DFT-r2SCAN predicts that orthorhombic Al2O3 (alumina) in Amm2 has a net magnetic moment μ of 0.0 μB per atom.
DFT-r2SCAN gives orthorhombic Ge1 Nb2 Sn2 Zr3 in Ima2 a net magnetic moment μ of 0.0 μB per atom.
r2SCAN+rVV10 gives orthorhombic Nb3 S6 Sb1 in Amm2 a net magnetic moment μ of 0.0 μB per atom.
r2SCAN+rVV10 predicts that monoclinic Hf1 Pt1 Se6 Te1 in P2_1/m has a net magnetic moment μ of 0.0 μB per atom.
DFT-r2SCAN predicts that monoclinic Cu3 O4 Zn1 in Pm has a net magnetic moment μ of 0.0 μB per atom.
DFT-r2SCAN predicts that SmMoMnGe2 in P4/nmm (remark: 4f moments left out) has a net magnetic moment μ of 0.0 μB per atom.
DFT-r2SCAN predicts that orthorhombic Fe4 Si6 Y3 in Cmmm has a net magnetic moment μ of 0.0 μB per atom.
DFT-r2SCAN predicts that tetragonal Mg5 Si1 in P4/nmm has a net magnetic moment μ of 0.0 μB per atom.
r2SCAN+U gives orthorhombic Bi1 Fe3 O6 in Pna2_1 a net magnetic moment μ of 0.0 μB per atom.
DFT-r2SCAN predicts that tetragonal O5 Pd2 Si1 Zn1 in P4/nmm has a net magnetic moment μ of 0.0 μB per atom.
DFT-r2SCAN gives monoclinic In1 O3 W1 in C2/c a net magnetic moment μ of 0.0 μB per atom.
DFT-r2SCAN gives Ag3PdGaO4 in P31m (remark: the magnetic order is undecided) a net magnetic moment μ of 0.0 μB per atom.
DFT-r2SCAN gives PaSc3Ir4Sb4 in P-43m a net magnetic moment μ of 0.0 μB per atom.
r2SCAN+rVV10 gives Al2GeSiTe6 in P1 a net magnetic moment μ of 0.0 μB per atom.
DFT-r2SCAN gives Ba3SrZr2Re2O12 in Pn-3m a net magnetic moment μ of 0.0 μB per atom.
r2SCAN+rVV10 gives monoclinic Ag2 Cu1 O4 Sb1 in C2/m (remark: the magnetic order is undecided) a net magnetic moment μ of 0.0 μB per atom.